[r2SCAN+D3(BJ)] gamma-GaSe, two-dimensional crystal, N = 2 layers: harmonic mean of the directional hole effective masses = 2.889 m_0
[DFT (PBEsol)] ilmenite-type CoTiO3, (0001) face, 13.8 Å thin film: net magnetization = 0.60 μB per atom
[r2SCAN meta-GGA] Mg2Cd2STe3 (space group Pmm2), In substituting for Cd (next to 4 Te), 1 in 8: lattice parameter a = 4.517 Å, b-axis length = 9.026 Å, lattice parameter c = 6.249 Å, average distance from the dopant site to its 4 nearest neighbors = 2.915 Å, change in cell volume per atom = 1.079 %
[DFT (PBEsol)] orthorhombic Na2Mg2SbAs (space group #51), (1 1 0) face, 4.5 Å thin film: electron affinity χ = 2.71 eV
[DFT (PBEsol)] orthorhombic Ta2O5 (space group #59), Cl_{O} center (site 3 of 3), doped with 5% chlorine: lattice parameter a = 3.859 Å, b-axis length = 13.36 Å, lattice parameter c = 3.839 Å, average distance from the dopant site to its 2 nearest neighbors = 2.451 Å, change in cell volume per atom = 2.572 %
[optB88-vdW] InGaAsSb (space group R3m), Pb substituting for In, 1 in 7 (remark: doubtful: it includes the strain energy of another functional's geometry): substitutional energy = 0.72 eV
[PBE+D3(BJ)+SOC] hexagonal InS (space group #194), two-dimensional crystal, N = 2 layers: ionization energy = 6.12 eV
[MACE-MPA-0 (machine-learned potential)] YInAsBr3 (space group Pmmm): Y2AsBr3–In2AsBr3 mixing energy (P4/mmm endmembers as reference) = -5.708 meV per atom
[DFT (PBE)] Ba4Zn2AsPBi2 (space group Cm): Ba2ZnAsBi–Ba2ZnPBi mixing energy (Ima2 endmembers as reference) = -0.220 meV per atom
[r2SCAN meta-GGA] rhombohedral NiTe (space group #166) (remark: doubtful: it includes the strain energy of another functional's geometry): formation energy from the elements = -0.19 eV atom⁻¹; vs experimental value: NiTe (NiAs type, P63/mmc): formation enthalpy -37.6 kJ/mol (298 K)
[DFT (PBE)] YIn3Ga3AlN8 (space group Pm): avg. distance from In to its 4 NNs = 2.159 Å, avg. distance from Y to its 4 NNs = 2.214 Å
[PBE+D3(BJ)] monoclinic SbNbS4 (space group #10): average spacing between neighboring layers = 5.556 Å
[DFT (PBEsol)] Ge4S2SeTe, two-dimensional crystal: lattice parameter a = 3.910 Å, b-axis length = 8.221 Å, geometric thickness (center to center of the outermost atoms) = 2.768 Å
[DFT (PBEsol)] trigonal AuCuSn2 (space group #164): DOS near E_F (about ±0.2 eV) = 0.337 states/eV per atom, mean Fermi speed = 11.03 10⁵ m/s
[r2SCAN meta-GGA] cubic Ta2NbIr (space group #225), Ti_{Nb} center, site fraction 1/8: DOS near E_F (about ±0.4 eV) = 0.480 states/eV per atom
[MACE-MPA-0 (machine-learned potential)] KIn2Ga (space group F-43m): Voigt–Reuss–Hill shear modulus = 2.82 GPa, VRH Young's modulus = 8.13 GPa, highest Γ-point phonon frequency of the simulation cell = 153.3 cm-1, VRH Poisson's ratio = 0.439